GaAlNAs (space group Pmn2₁), (100) face, thickness t = 8.7 Å by mBEEF (remark: doubtful: it includes the strain energy of another functional's geometry) => γ_surf 0.5 J m⁻²
V₄NiGa (space group Cmmm), (010) face, thickness t = 12.4 Å by r2SCAN+SOC (remark: doubtful: it includes the strain energy of another functional's geometry) => γ_surf 3.5 J m⁻²